r2SCAN+rVV10 gives the etch step (*Ge)3GeH + MeOH(g) → (*Ge)3Ge(OCH3) + H2(g) (MeOH replacing H) on Ge(111), with one H on each top Ge atom (1.25 nm² cell) (remark: not checked against measurements) a reactant adsorption energy (negative if bound) of -0.21 eV, a ΔE_rxn with reactants and products at infinite separation of -0.14 eV, a reaction energy from separated reactants to adsorbed products of -0.19 eV and a desorption energy E_des of the volatile product of 0.05 eV.
HSE06-D3(BJ)//r2SCAN+rVV10 gives the etch step (*N)(*O)2Si(NH2) + HF(g) → (*N)(*O)SiF(NH2) + *OH (HF breaking the Si-O back bond) on a-Si2N2O (1.7 NH2 nm⁻², 3.4 OH nm⁻², 3.4 NH nm⁻²) (at the Si that starts bonded to O at 1.63, O at 1.64, N at 1.71 and N at 1.72 Å, whose 1.63 Å bond breaks, 1.18 nm² cell) (remark: not checked against measurements; one patch of a glass that a learned potential made; one site of one small amorphous model; the surface is metastable, as it has a lower form) a reactant adsorption energy (negative if bound) of -0.92 eV and an energy change on forming the product from the separated reactants at the most favourable site identified of -0.61 eV.
HSE06-D3(BJ)//r2SCAN+rVV10 predicts that the reaction O-Co(C5H5)* + MeOH → O-Co(OMe)* + CpH (co-reactant's ligand exchange; following O-H* + CoCp2 → O-Co(C5H5)* + CpH; the grafted Co is bonded to one O and one OH of the surface) on silanol-terminated SiO2(101) in the α-cristobalite structure, αOH = 4.9 OH/nm² (single silanols only) (1.63 nm² cell) (remark: not checked against measurements; its electronic state is in doubt; the reference surface isn't in its lowest form; the reference surface relaxed to a lower form) has an adsorption energy before reaction (negative if bound) of -0.56 eV.
r2SCAN+rVV10 predicts that the reaction H2O(g) → OH* + H* (dissociative adsorption) at two top atoms that face each other across a trough (bare Si and bare Si) on otherwise hydrogen-covered silicon (110) surface (1.25 nm² cell) (remark: not checked against measurements) has an adsorption energy before reaction (negative if bound) of -0.18 eV and an energy of reaction, from isolated reactants to product of -2.87 eV.
rev-vdW-DF2//r2SCAN+rVV10 predicts that the ligand transfer F* + NbCl5 → Cl* + NbFCl4, which hands Cl to a top Al atom (originally bonded to 2 O and 2 F) on fluorinated α-Al2O3(0001), with 10.2 F per nm² (1.37 nm² cell) (remark: not checked against measurements; the starting site has a lower form) has an adsorption energy before reaction (negative if bound) of -1.08 eV, a ΔE (separated reactants → separated products) of -0.01 eV, a reaction energy from the separated reactants to the adsorbed products, before desorption of -0.97 eV and a desorption energy of the volatile product of 0.96 eV.
HSE06-D3(BJ)//r2SCAN+rVV10 gives the ligand transfer F* + AlCl(CH3)2 → CH3* + AlFCl(CH3), which hands CH3 to a top Sr atom (originally bonded to 7 F) on (111) SrF2 (1.29 nm² cell) (remark: not checked against measurements) an adsorption energy before reaction (negative if bound) of -2.11 eV, a ΔE (separated reactants → separated products) of 1.18 eV, a reaction energy from the separated reactants to the adsorbed products, before desorption of -1.06 eV and a desorption energy of the volatile product of 2.24 eV.
r2SCAN+rVV10 predicts that the reaction O-H* + InMe3 → O-InMe2* + CH4 (first ligand exchange) on β-Si3N4(0001) with 6.0 OH and 6.0 NH per nm² (1.50 nm² cell) (remark: not checked against measurements) has a reactant adsorption energy (negative if bound) of -0.81 eV, a reaction energy with reactants and products at infinite separation of -1.51 eV, an E(separated products) − E(separated reactants) at the best site found of -1.56 eV, a reaction energy from isolated reactants to adsorbed products (before desorption) of -1.75 eV and an E_des of the gas-phase product of 0.24 eV.
RPBE//r2SCAN+rVV10 gives the etch step *NH + HF(g) → F (on 1 Ga) + *NH-H (HF splitting its H-F bond) on GaN(10-10), with one OH on each top Ga and one H on each top N (0.99 nm² cell) (remark: not checked against measurements) a reactant adsorption energy (negative if bound) of -0.43 eV and a ΔE_rxn from isolated reactants to product of 1.36 eV.
r2SCAN+rVV10 gives the ligand transfer F* + Sn(acac)2 → acac* + SnF(acac), which hands acac to the added Hf atom (originally bonded to 6 F) on HfF4(100) with an extra HfF4 formula unit (1.52 nm² cell) (remark: not checked against measurements) an adsorption energy before reaction (negative if bound) of -1.69 eV, a ΔE (separated reactants → separated products) of -1.07 eV, a reaction energy from the separated reactants to the adsorbed products, before desorption of -2.56 eV, a desorption energy of the volatile product of 1.48 eV and an energy of the separated products relative to the separated reactants, in the most stable surface configuration found of -1.26 eV.
RPBE//r2SCAN+rVV10 predicts that the reaction AlMe3 → AlMe2* + Me* (dissociative adsorption) on InP(110) surface, no adsorbates or surface termination groups (1.47 nm² cell) (remark: not checked against measurements) has an adsorption energy before reaction (negative if bound) of -0.22 eV, an energy of reaction, from isolated reactants to product of -0.08 eV and a best-site reaction energy, separated reactants to product (best of the sites found) of -0.37 eV.
r2SCAN+rVV10 predicts that the reaction Al(CH3)3(g) → Al(CH3)2* + CH3* (dissociative adsorption; Al(CH3)2 goes to the N rest atom and CH3 to the In adatom) at an adatom and the nearest rest atom (bare In and bare N) on clean InN(000-1) with a 2×2 In-adatom reconstruction (1.30 nm² cell) (remark: not checked against measurements) has an adsorption energy before reaction (negative if bound) of -3.03 eV and an energy of reaction, from isolated reactants to product of -3.67 eV.
rev-vdW-DF2//r2SCAN+rVV10 predicts that the ligand transfer F* + SiCl(CH3)3 → Cl* + SiF(CH3)3, which hands Cl to a top Hf atom (originally bonded to 5 F and 3 O) on fluorinated monoclinic HfO2(-111), with 18.3 F per nm² (1.31 nm² cell) (remark: not checked against measurements; the starting site has a lower form; the surface is metastable, as it has a lower form) has an adsorption energy before reaction (negative if bound) of -0.48 eV and an energy of the separated products relative to the separated reactants, in the most stable surface configuration found of 0.05 eV.